A neutral H interstitial defect in Ba3Se2Po (P-3m1, #164) (24-atom cell, from the pure elements) was studied in r2SCAN, where its energy of formation equals 1.7 eV.